H₂O* → OH* + H* on Mo(110) already carrying 1.8 × 10¹⁴ CH₂CHCHCH₂/cm², 1.12 nm² of surface per periodic cell / harmonic transition-state theory on optB88-vdW//rev-vdW-DF2 (remark: the same calculation in rev-vdW-DF2 missed its lab check on clean surfaces' barriers; the layer has a lower arrangement that the search missed; any barrier to entering the layer is left out) / log10 γ (reaction probability per gas-phase collision with the surface, no blocking by the layer, 300 °C): -0.3
reaction Rh(cod)(Cp)* → Rh(cyclo[CH2CH2CHCHCH2CHCHCH])(Cp)* + H* on Rh(111) precovered with 7.6 CO per nm², 1.57 nm² cell, cod: 1,5-cyclooctadiene / harmonic transition-state theory on RPBE//rev-vdW-DF2 (remark: the barrier may be too high, as the path starts above the reactants' lowest state; any barrier to entering the layer is left out; may be too fast, as any rise to the separated fragments isn't counted) / log10 γ (reaction probability per gas-phase collision with the surface, no blocking by the layer, 300 °C): -11.7
Ir(CH₂CHCH₂)₃* → Ir(CH₂CHCH₂)₂(CH₂CCH₂)* + H* on Ir(111) already carrying 3.7 × 10¹⁴ NH/cm², 1.61 nm² of surface per periodic cell / harmonic transition-state theory on optB88-vdW//rev-vdW-DF2 (remark: the same calculation in rev-vdW-DF2 missed its lab check on clean surfaces' barriers; counts from the reactant's rearranged layer; the top may be too high, as its layer is in a higher form than the reactant's; the search may have missed a lower arrangement of the layer; the barrier may be too low, as DFT didn't follow the whole path; any barrier to entering the layer is left out; may be too fast, as any rise to the separated fragments isn't counted) / log10 γ (reaction probability per gas-phase collision with the surface, no blocking by the layer, 300 °C): -1.0
N₂H₄* → NH₂NH* + H* on Ru(0001) already carrying 2.9 × 10¹⁴ PF₃/cm², 1.02 nm² of surface per periodic cell / harmonic transition-state theory on RPBE//rev-vdW-DF2 (remark: any barrier to entering the layer is left out) / log10 γ (reaction probability per gas-phase collision with the surface, no blocking by the layer, 300 °C): -3.5